DFT results

- ScInAlN3 in P3m1: r2SCAN meta-GGA (remark: doubtful) hole mass (harmonic mean over directions) 0.695 m_e
- C6GeSi3 in Cm: r2SCAN meta-GGA hole mass (harmonic mean over directions) 0.366 m_e, highest zone-centre vibration of the computed cell 967.4 cm⁻¹
- Zn4As2IBr in I-4: DFT (PBEsol) hole mass (harmonic mean over directions) 0.566 m_e, shear modulus (Hill average) 16.94 GPa, Young's modulus (Hill average) 44.74 GPa, highest zone-centre vibration of the computed cell 293.5 cm⁻¹, energy of mixing from Zn2AsBr and Zn2AsI in the I-42d structure 4.700 meV/atom, Poisson's ratio (Hill average) 0.321
- In5O9Y in Cm: r2SCAN+D3(BJ)-ATM hole mass (harmonic mean over directions) 1.309 m_e
- AsNa2Rb in Fm-3m: TASK hole mass (harmonic mean over directions) 0.517 m_e
- MgN4WZn2 in I-42m: r2SCAN meta-GGA (remark: doubtful) hole mass (harmonic mean over directions) 0.877 m_e
- KPbSeI in R3m: rMS-RPBEl (remark: doubtful) hole mass (harmonic mean over directions) 1.400 m_e
- F2Mn2OSe2Sr2 in I4/mmm: r2SCAN meta-GGA (remark: doubtful) hole mass (harmonic mean over directions) 1.677 m_e
- Ba4OTe3 in Pm-3m: OFR2 hole mass (harmonic mean over directions) 1.267 m_e
- Cu2InLaO4 in P-3m1: AM05 hole mass (harmonic mean over directions) 1.928 m_e, shear modulus (Hill average) 23.89 GPa, Young's modulus (Hill average) 66.79 GPa, elastic constant C11 139.1 GPa, elastic constant C12 74.63 GPa
- Al7P4Sb2As in P1: r2SCAN+SOC hole mass (harmonic mean over directions) 0.378 m_e, energy of mixing from Al7P4Sb3 and Al7P4As3 in the R3 structure 5.596 meV/atom
- AuMgRbS2 in Cmme: r2SCAN meta-GGA (remark: doubtful) hole mass (harmonic mean over directions) 0.494 m_e